HSE gives a complex of Al-site Hf and H at an interstitial site in aluminum nitride (charge -1, spin 1/2, about C1 symmetry, nucleus: Al with 4 N at 1.87 to 1.92 Å, 2.97 Å from the atom with the most spin) a quadrupole coupling constant CQ(²⁷Al) of -1.96 MHz, an EFG asymmetry parameter η of 0.65, an atomic spin population (Voronoi partitioning) of 0.119 electrons, a s-orbital spin population in the atom's PAW sphere of 0.002 electrons, a Np↑ − Np↓ in the atom's PAW sphere of 0.014 electrons and a Nd↑ − Nd↓ in the atom's PAW sphere of 0.013 electrons.

HSE predicts that a complex of Al-site Ca and H at an interstitial site in alpha-alumina [No. 167] (charge +2, spin 1, about C1 symmetry, nucleus: Al with 6 O at 1.80 to 2.12 Å, 5.85 Å from the atom with the most spin) (remark: the sign means little, as η is near 1) has a quadrupole coupling constant CQ(²⁷Al) of -6.23 MHz and an EFG asymmetry parameter η of 0.93.